Calculated properties

SrP in P6̄2m, No. 189; r2SCAN+rVV10; √⟨u²⟩ per Cartesian component for Sr at 298 K 0.093 Å; √⟨u²⟩ per Cartesian component for P at 298 K 0.096 Å
BiNbO4 in I41/a; r2SCAN meta-GGA; static dielectric constant 46 [measured: BiNbO4 (phase not stated): static permittivity = 43 (ceramic, at microwave frequency)]
CaSn₄Te₅ in I4/mmm, No. 139, hole carriers; r2SCAN + SOC (remark: The undoped crystal's own electrons and holes change the coefficient by 10 μV/K or more up to 10¹⁹ per cm³ at 600 K and up to 10¹⁹ at 900 K, and the second set's often at heavier doping and lower temperature too. Those values hang on the gap, and on giving electrons and holes the same relaxation time. r2SCAN usually makes a gap too narrow. HSE06 gives these bands a gap of 0.32 eV); Seebeck coefficient S at T = 900 K and doping concentration 1e+18 cm⁻³ 95 μV K⁻¹; Seebeck coefficient S at T = 900 K and doping concentration 1e+19 cm⁻³ 171 μV K⁻¹; Seebeck coefficient S at T = 900 K and doping concentration 1e+20 cm⁻³ 182 μV K⁻¹; Seebeck coefficient S at T = 900 K and doping concentration 1e+21 cm⁻³ 71 μV K⁻¹
SrLa₄ON₄ in I4/m, No. 87; HSE06 hybrid DFT; electronic contribution to the dielectric constant 7.00; optical refractive index 2.65; optical birefringence 0.108; reflectance in the transparent region below the gap 0.204; electronic dipole polarizability 29.4 Å³ per formula unit
Ag₅ScF₈ in C2, No. 5, hole carriers; HSE06 + SOC (remark: The holes are so heavy that they may hop rather than move in bands, which the calculation assumes); peak thermoelectric power factor per relaxation time at room temperature 3.7 ×10¹⁰ W/(m K² s); peak thermoelectric power factor per relaxation time at 600 K 3.7 ×10¹⁰ W/(m K² s); peak thermoelectric power factor per relaxation time at 900 K 3.6 ×10¹⁰ W/(m K² s)
Cu₃(OH)₂F₄ in P2₁/c, No. 14, at 300 K; r2SCAN meta-GGA; phonon frequency at 50% of cumulative κ_lat (grain size 100 nm) 63 cm-1; phonon frequency at 90% of cumulative κ_lat (grain size 100 nm) 188 cm-1
RbCoCl₃ (rubidium cobalt trichloride) in P6₃/mmc, No. 194, at 300 K; r2SCAN+U+rVV10; lattice contribution to the thermal conductivity 1.3 W/mK; monoisotopic lattice thermal conductivity 1.3 W/mK; lattice thermal conductivity at a grain size of 100 nm 1.2 W/mK; phonon thermal diffusivity 0.82 mm²/s; volumetric heat capacity at constant volume 1.60 MJ/(m³ K); anharmonic phonon line width in % of frequency (heat-capacity-weighted average) 6.6
Ba₂InAlTe₅ in Cmc2₁, No. 36, at 300 K; r2SCAN+rVV10; a-axis lattice thermal conductivity 1.2 W/mK; κL,b 0.39 W/mK; lattice part of the thermal conductivity along c 0.58 W/mK
MnSb2O4 in P42/mbc, at 300 K; r2SCAN+U; a-axis lattice thermal conductivity 2.4 W/mK; κL,b 2.4 W/mK; lattice part of the thermal conductivity along c 3.6 W/mK
LiB₂N₂H₁₁ in P2₁/c, No. 14, n-type conduction; HSE06 + SOC; peak thermoelectric power factor per relaxation time at room temperature 14 ×10¹⁰ W/(m K² s); peak thermoelectric power factor per relaxation time at 600 K 28 ×10¹⁰ W/(m K² s); peak thermoelectric power factor per relaxation time at 900 K 38 ×10¹⁰ W/(m K² s)
La₃SbO₄Cl₄ in Pmm2, No. 25; r2SCAN meta-GGA; averaged La self-IFC 177 N/m; averaged Sb self-IFC 211 N/m; averaged O self-IFC 143 N/m; averaged Cl self-IFC 58 N/m
Hf₂PdSb₃ in P4̄m2, No. 115; r2SCAN meta-GGA; a-axis resistivity at room temperature 30 μΩ-cm; ρ (I ∥ c) at room temperature 230 μΩ-cm
Al₄CO₄ (aluminium tetraoxycarbide) in Cmc2₁, No. 36; r2SCAN meta-GGA; specific isochoric heat capacity cv at T = 298 K 0.768 J g⁻¹ K⁻¹
RbVCl3 in P63/mmc; r2SCAN+U+rVV10; specific isochoric heat capacity cv at T = 298 K 0.483 J g⁻¹ K⁻¹
ordered BaTe₀.₂Se₀.₈ in Immm, No. 71; r2SCAN + SOC; intrinsic σ/τ along the a axis at 900 K 4e-05 ×10¹⁸ per Ω m s; intrinsic σ/τ along b at 900 K 5.1e-05 ×10¹⁸ per Ω m s; intrinsic c-axis conductivity normalised by the relaxation time τ at 900 K 2.9e-05 ×10¹⁸ per Ω m s
ZnMnIn4S8 in Cm; r2SCAN+rVV10 (remark: without LO-TO splitting); maximum zone-center phonon frequency (no LO-TO splitting) 390 cm-1